We ran HSE06 on r2SCAN+rVV10 geometries on polar orthorhombic HfO$_{2}$ (space group 29) with cation-site Gd at 6.25% and compensating O vacancies on 1.56% of the O sublattice (in-plane lattice fixed to the polar phase's (111) plane at -1% biaxial strain, most stable orientation of this phase, one Hf$_{30}$Gd$_{2}$O$_{63}$ special quasirandom structure) (remark: not checked against measurements) and found that its total energy relative to the ferroelectric orthorhombic (Pca2_1) film is 0.0 meV per formula unit.
When polar orthorhombic (Pca21) HfO2 with Sc on 6.25% of the cation sites and compensating vacancies on 1.56% of the O sites (clamped to the polar phase's (001) plane at -1% biaxial strain, in its own lowest orientation, one quasi-random Hf30Sc2O63 cell) is calculated with r²SCAN (remark: not checked against measurements), the total energy relative to the ferroelectric orthorhombic (Pca2_1) film is 0.0 meV per formula unit.